DFT results

Q: What does DFT-r2SCAN give for vacancy-assisted ruthenium migration in RhAl (Pm3̄m, cubic) (Rh-site substitutional–vacancy pair, vacancy also on the Rh site) (remark: this method missed its lab check)?
A: The E_a for diffusion at constant c_v is 4.25 eV.

Task: estimate the PBEsol on r2SCAN geometries result for Hf migration by the vacancy mechanism in Ni2Al3 (P-3m1) (starting from Hf on Ni's site and a vacancy of Ni, whose lowest pair has Hf moved to Al's site) (remark: the same calculation in r2SCAN missed its lab check; may not be converged with the cell's size; an upper bound).
Answer: E_a for diffusion at constant c_v 0.59 eV

Task: estimate the optB86b-vdW on r2SCAN geometries result for vacancy-assisted niobium migration in ZrB₂ (P6/mmm, hexagonal) (Zr-site substitutional–vacancy pair, vacancy also on the Zr site) (remark: the same calculation in r2SCAN missed its lab check; may not be converged with the cell's size).
Answer: E_a for diffusion at constant c_v 6.31 eV

Q: What does PBEsol on r2SCAN geometries give for vacancy-assisted sodium migration in Ru₂Al₃ (I4/mmm, tetragonal) (Ru-site substitutional–vacancy pair, vacancy also on the Ru site) (remark: the same calculation in r2SCAN missed its lab check; an upper bound)?
A: The E_a for diffusion at constant c_v is 2.63 eV.